First-principles data

[HSE06 hybrid DFT] EuAu2Ge2 (I4/mmm), (100) facet, 6.6 Å film: net magnetic moment = 1.44 μB/atom
[DFT-LDA] MnPt2Al (P4/mmm), (110) facet, 4.0 Å film (remark: not the ground state): net magnetic moment = 1.09 μB/atom
[SCAN+rVV10] Fe4Co3Ni (Pmmm): net magnetic moment = 2.27 μB/atom
[PBEsol+SOC] Pu4As3P (Pm-3m): net magnetic moment = 2.26 μB/atom
[r2SCAN meta-GGA] delafossite SmCuO2: net magnetic moment = 1.25 μB/atom
[r2SCAN meta-GGA] MnSe (manganese monoselenide) (P63/mmc), (11-20) facet, 5.6 Å film (remark: not the ground state): net magnetic moment = 2.29 μB/atom
[DFT (PBEsol)] FePt2Au, slab model of the (11-20) surface, about 8 Å thick, with Ag for the outermost Au: net magnetic moment = 0.94 μB/atom
[r2SCAN meta-GGA] VWGe4 (P4/mmm), (110) facet, 9.3 Å film: net magnetic moment = 0.28 μB/atom
[DFT (PBEsol)] FeCoNi3 (I4mm), (100) facet, 7.4 Å film: net magnetic moment = 1.26 μB/atom
[HSE06 hybrid DFT] Ta2Fe3Ga (P63/mmc): net magnetic moment = 0.97 μB/atom
[DFT (PBEsol)] Fe6Co2Pt (Immm): net magnetic moment = 2.21 μB/atom
[DFT (PBEsol)] Co2PtCu2 (Immm), (110) surface, 6.3 Å film: net magnetic moment = 0.72 μB/atom
[DFT-LDA] L12 MnPd3, (111) facet, 11.1 Å film: net magnetic moment = 1.13 μB/atom
[DFT (PBEsol)] MnIr3 (P63/mmc) (remark: not the ground state): net magnetic moment = 0.39 μB/atom
[TASK] FeCo4 (I4/m), (101) facet, 7.6 Å film: net magnetic moment = 2.23 μB/atom
[HSE06 hybrid DFT] Co3PtPd2 (C2/m): net magnetic moment = 1.24 μB/atom
[HSE06 hybrid DFT] CuTa2O6 (copper(II) tantalate) (P-1): net magnetic moment = 0.11 μB/atom
[DFT (PBEsol)] MnFePt2Ni8 (C2/m): net magnetic moment = 0.99 μB/atom
[r2SCAN meta-GGA] FeRu2Co5Ni2 (Cm): net magnetic moment = 1.35 μB/atom
[HISS] Fe2Ge, (110) film, about 11 Å thick, with Co for the outermost Fe: net magnetic moment = 1.58 μB/atom
[HSE06 hybrid DFT] MoRh2Co (I4/mmm), (100) facet, 5.6 Å film: net magnetic moment = 0.76 μB/atom
[HSE06 hybrid DFT] Cs2MoOCl5 (I4mm), (100) facet, 7.2 Å film: net magnetic moment = 0.11 μB/atom
[HISS] fergusonite dysprosium orthoniobate: net magnetic moment = 0.83 μB/atom
[r2SCAN meta-GGA] Pb2RuBiO6, slab model of the (001) surface, about 8 Å thick (on the ordered crystal's own axes), with Sr for the outermost Pb: net magnetic moment = 0.30 μB/atom
[vdW-DF-cx] CoGe (cobalt monogermanide) (Pnma), (100) facet, 13.4 Å film: net magnetic moment = 0.30 μB/atom
[r2SCAN meta-GGA] Fe8Al3 (R-3m), (10-11) facet, 10.3 Å film: net magnetic moment = 1.80 μB/atom
[DFT (PBEsol)] Sr2FeAuO6 (R-3), (11-20) facet, 11.2 Å film (remark: not the ground state): net magnetic moment = 0.35 μB/atom
[HISS] Ni5Ge (C2/m), (100) facet, 14.7 Å film (remark: doubtful: the run may have ended in a false, metastable or unconverged electronic or spin state): net magnetic moment = 0.54 μB/atom
[DFT (PBEsol)] LiMnIrO6 (P312) (remark: doubtful: a reported test of magnetic order or of stability may not show what is said of it): net magnetic moment = 0.12 μB/atom
[r²SCAN+D3(BJ)] SnV2S6 (C2/m): net magnetic moment = 0.22 μB/atom
[r2SCAN meta-GGA] CoNi2CuPt (C2): net magnetic moment = 0.72 μB/atom
[SCAN+rVV10] Ca2CoCuO4 (Cmmm) (remark: doubtful: the run may have ended in a false, metastable or unconverged electronic or spin state): net magnetic moment = 0.39 μB/atom